Crystal; Space group; Theory; Result
rhombohedral CuAlP2S6; R3, No. 146; r2SCAN+rVV10; "elastic constant C11 145 GPa; elastic constant C12 40.9 GPa; elastic constant C13 4.2 GPa; elastic constant C33 36.2 GPa; elastic constant C44 7.4 GPa; elastic constant C14 -0.9 GPa"
hexagonal BaCaPt8B2; P6/mmm, No. 191; r2SCAN; "volume-specific absorption cross-section σ_abs/V of a small sphere in H₂O (400–700 nm) 15 μm²/μm³; volume-specific absorption cross-section σ_abs/V of a small sphere in H₂O (700–1350 nm) 4.5 μm²/μm³"
hexagonal Ti3Se3S; P63/m, No. 176; r2SCAN; density of states at the Fermi energy 0.29 per eV per atom
monoclinic Sr2Cu(OH)6 (strontium hexahydroxocuprate(II)); P21/c, No. 14; r2SCAN; "elastic constant C11 96.0 GPa; elastic constant C12 50.7 GPa; elastic constant C13 35.4 GPa; elastic constant C22 117 GPa; elastic constant C23 50.2 GPa; elastic constant C33 102 GPa"
trigonal Ba3ZnRu2O9; P-3m1, No. 164; r2SCAN; "effective mass of holes in the a–b plane 3.2 m_0; hole effective mass along [001] 3.6 m_0"
monoclinic K3CeY2S6; C2/m, No. 12; r2SCAN+rVV10 shifted to the HSE06 gap; "long-wavelength refractive index 2.00; electronic dielectric constant 3.99; refractive index n (λ = 589 nm) 2.05; birefringence in the long-wavelength limit 0.085; Δn at 589 nm 0.098; reciprocal dispersive power 26"
V6Mo5Pt; Immm; r2SCAN; "CIELAB lightness L* 82; a* 2; b* value 2; C* (CIELAB color) 3"
rhombohedral RbBiIn2Br6; R3, No. 146; r2SCAN+rVV10; "magnitude of C_Q(Bi) 1.01 MHz; highest nuclear quadrupole resonance frequency of bismuth 0.168 MHz"
tetragonal Sr4NTe2; I4/mmm, No. 139; r2SCAN+rVV10; "ε″ (interband, 0.5 eV) 19; ε″ (interband, 0.75 eV) 11; ε″ (interband, 1 eV) 3.5; ε″ (interband, 1.25 eV) 1.8; ε″ (interband, 1.5 eV) 1.2; ε″ (interband, 2 eV) 0.53"
ZnC4N2S4O8F12; P21/c; r2SCAN+rVV10; "avg. Bader vol. (Zn) 8.5 Å^3; avg. Bader vol. (C) 3.1 Å^3; avg. Bader vol. (N) 16.0 Å^3; avg. Bader vol. (S) 5.2 Å^3; avg. Bader vol. (O) 16.3 Å^3; avg. Bader vol. (F) 14.6 Å^3"
Li3CdSi; Cmcm; r2SCAN; V/N 15.8 Å^3/atom
monoclinic CaNbSi2O7; C2, No. 5; r2SCAN; "elastic constant C11 296 GPa; elastic constant C12 104 GPa; elastic constant C13 116 GPa; elastic constant C22 205 GPa; elastic constant C23 134 GPa; elastic constant C33 195 GPa"